With HSE06 hybrid DFT, we obtain for a neutral Cu-on-In antisite defect (Cu$_{\mathrm{In}}$) in Au$_{4}$Cu$_{3}$In [#12] (supercell size: 32 atoms) a density of states N(E) averaged over approximately E$_{F}$ ± 0.4 eV of 0.258 states/eV per atom.
Calculations on the AgIrLa$_{2}$(11$\bar{2}$0) surface [#166] (4.2 Å thin film) with r2SCAN meta-GGA yield an electron work function of 3.00 eV.
With DFT (PBEsol), we obtain for Ag$_{2}$Pd$_{3}$Y$_{3}$ [#193] (remark: without LO-TO splitting) a highest phonon wavenumber at q = 0 (without LO–TO splitting) of 182 cm^-1.
With HSE06 hybrid DFT, we obtain for a Cd substitutional on Au (Cd$_{\mathrm{Au}}$) (site 1 of 3) in Au$_{4}$Ga$_{3}$La$_{2}$Si [#21] (1 out of 12) a substitution energy of 0.49 eV.
Calculations on a Fe substitutional on Ni (Fe$_{\mathrm{Ni}}$) in Al$_{10}$MoNi [#148] (1 out of 4) with SOGGA yield a substitution energy of -0.33 eV.
Calculations on the CmAs(001) surface [#225] (11.6 Å thin film) with DFT-LDA yield a magnetic moment per atom of 1.75 μB/atom.
Calculations on an Ag substitutional on Au (Ag$_{\mathrm{Au}}$) in Au$_{2}$BaY [#123] (1 out of 16) with DFT (PBEsol) yield a density of states N(E) averaged over approximately E$_{F}$ ± 0.4 eV of 0.728 states/eV per atom.
With HSE06 hybrid DFT, we obtain for the (010) surface of Mg2CuNiGe2 [Ibam] (18.5 Å film) a computed band-gap energy of 0.00 eV.
Calculations on a Co substitutional on Si (Co$_{\mathrm{Si}}$) in pyrite-type N$_{2}$Si (1 out of 16) with r2SCAN meta-GGA yield a total magnetic moment per cell of 1 μ_B and a maximum local spin moment of 0.803 μ_B.
With optPBE-vdW, we obtain for the Ga$_{4}$P$_{3}$Sb(100) surface [#121] (11.2 Å thin film) an EA of 4.64 eV.
With mTASK, we obtain for Cu$_{2}$Se$_{5}$Sr$_{2}$Zr [#12] a computed maximum bandgap in the neighbourhood of the Fermi energy of 0.561 eV and a computed HOMO-LUMO energy gap ΔE$_{HL}$ of 0.561 eV.
With r2SCAN+D3(BJ), we obtain for a sheet of WMoS3Te [Cm] (2 layers) (remark: doubtful) an EA of 5.52 eV.
Calculations on a neutral Ga vacancy (V$_{\mathrm{Ga}}$) (next to 2 N) in As$_{4}$Ga$_{5}$N [#44] (supercell size: 30 atoms) with DFT (PBEsol) yield a density of states N(E) averaged over approximately E$_{F}$ ± 0.4 eV of 0.253 states/eV per atom.
With OFR2, we obtain for neutral interstitial H (H$_{\mathrm{i}}$) in C$_{3}$NbTi$_{2}$ [#164] (24-atom supercell, elemental reference states) (remark: doubtful: it includes the strain energy of another functional's geometry) an E$_{f}$ of 1.14 eV.
With PET-OMat-S (machine-learned potential), we obtain for As substituting for Se (site 6 of 6) in TiMo2Se6 [P3m1] (1 in 24) (remark: doubtful: it includes the strain energy of another functional's geometry) a substitution energy of 1.21 eV.
With HSE06+D3(BJ), we obtain for a Pb substitutional on Tl (Pb$_{\mathrm{Tl}}$) in O$_{2}$SrTl$_{2}$ [#166] (1 out of 14) (remark: doubtful: it includes the strain energy of another functional's geometry) a substitution energy of 0.64 eV.
With HSE06 hybrid DFT, we obtain for the AgCl$_{2}$Cs(001) surface [#63] (11.1 Å thin film) a computed band-gap energy of 4.13 eV. Experimentally, AgCl2Cs (Cmcm) has an optical gap of 4.38 eV (powder, indirect, microcrystals grown with NaCl additive (Na/Ag = 0.5), Tauc plot).
With MS0, we obtain for a (10-10) film of YCuPb (about 8 Å thick, with Au for the outermost Cu) (remark: doubtful) a density of states N(E) averaged over approximately E$_{F}$ ± 0.2 eV of 0.568 states/eV per atom.
With r2SCAN+rVV10, we obtain for the CaGeZn(11$\bar{2}$0) surface [#194] (4.2 Å thin film) (remark: doubtful) a density of states N(E) averaged over approximately E$_{F}$ ± 0.2 eV of 0.163 states/eV per atom.
With r2SCAN meta-GGA, we obtain for a Si substitutional on Ga (Si$_{\mathrm{Ga}}$) (site 2 of 3) in AuGa$_{4}$Pt$_{3}$Sr$_{2}$ [#21] (1 out of 12) a cell parameter a of 6.324 angstrom, a b-axis length of 6.335 angstrom, a lattice parameter c of 10.03 angstrom, an average of the 4 shortest interatomic distances from the doping site of 2.457 angstrom and a change in average atomic volume of -0.594 %.
With HISS+SOC, we obtain for the Si$_{3}$Sn(100) surface [#59] (12.1 Å layer with hydrogen surface passivation) an EA of 3.31 eV.
Calculations on the BNi(010) surface [#62] (8.9 Å thin film) with r2SCAN meta-GGA yield a surface formation energy of 2.64 J m⁻².
With BEEF-vdW, we obtain for the CoCu$_{6}$(10$\bar{1}$1) surface [#166] (10.8 Å thin film) a magnetic moment per atom of 0.23 μB/atom.
Calculations on IrPTe [#31] with SevenNet-l3i5 (machine-learned potential) yield a frequency of the lowest Γ-point optical mode (negative values denote imaginary frequencies) of 78.35 cm^-1.